Computed values

At the revPBE level, thortveitite-type In₂Ge₂O₇ (remark: doubtful: it includes the strain energy of another functional's geometry) shows a formation enthalpy of -1.44 eV per atom.
Experimentally, undoped SrTiO3 (Pm-3m) has a band gap of 3.2 eV (298 K). At the DFT-PBE level, Bi_{Ti} in cubic SrTiO₃ (Pm3̄m, cubic) (x_Bi = 25%) shows a calculated maximum gap around the Fermi energy of 0.521 eV and a calculated energy gap between occupied and unoccupied states of 0.000 eV.
According to DFT (LDA), a sheet of SnBiSbS4 (R3m) (1 layer) has a calculated band gap E_g of 0.55 eV.
At the DFT-PBEsol level, Cd_{Pb} in hexagonal La₅Pb₃ intermetallic (P6₃/mcm, hexagonal) (x_Cd = 8.33%) shows a DOS near E_F (about ±0.4 eV) of 1.151 states/eV per atom.
According to DFT-PBE, N_{C} in cubic SnSi₃C₄ (P4̄3m, cubic) (1 in every 16 substituted) (remark: doubtful) has a total magnetic moment per cell of 0.099 Bohr magnetons and a max. atomic spin moment m_s of 0.003 Bohr magnetons.
At the PBE0@PBE level, orthorhombic Ga₃PAs₂(100) (Imm2, orthorhombic) (4.0 Å thick layer) shows a calculated direct band gap of 3.260 eV.
According to DFT-r2SCAN, Cd_{Tl} in rhombohedral TlIn intermetallic (R3̄m, rhombohedral) (x_Cd = 6.25%) has a lattice constant a of 3.333 Å, a unit cell dimension c of 17.63 Å, an average bond length at the dopant site (12 nearest neighbors) of 3.371 Å and an atomic volume change ΔΩ/Ω_0 of 0.222 %.
At the PBE+D3(BJ) level, As_{Se} (site 3 of 3) in trigonal Mo₄S₅Se₃ (P3m1, trigonal) (1 in every 9 substituted) shows a lattice constant a of 3.201 Å, a unit cell dimension c of 24.34 Å, an average bond length at the dopant site (3 nearest neighbors) of 2.541 Å and an atomic volume change ΔΩ/Ω_0 of -0.851 %.